{"compound": "(V_O + H) complex near the SiO₂/Si₀.₇₅Ge₀.₂₅(001) interface with Si₀.₇₅Ge₀.₂₅ coherently strained to Si", "system": "d_int = 0.3 Å (in Si₀.₇₅Ge₀.₂₅, from interface #1)", "method": "DFT-r2SCAN", "remark": "one site in one model; shallow levels aren't counted", "preferred charge state in the p-type limit (Fermi level at the Si₀.₇₅Ge₀.₂₅ VBM) [e]": 1, "lowest-energy charge state with the Fermi level at the Si₀.₇₅Ge₀.₂₅ CBM [e]": -1}
{"compound": "N on Si's site near the interface of pseudomorphic Si0.75Ge0.25 on Si(001)", "system": "3.1 Å deep in Si₀.₇₅Ge₀.₂₅, measured from interface 1, 4-fold coordinated by Si", "method": "TASK", "remark": "one site in one model; shallow levels aren't counted", "preferred charge state in the p-type limit (Fermi level at the Si₀.₇₅Ge₀.₂₅ VBM) [e]": 0.00, "lowest-energy charge state with the Fermi level at the Si₀.₇₅Ge₀.₂₅ CBM [e]": -1}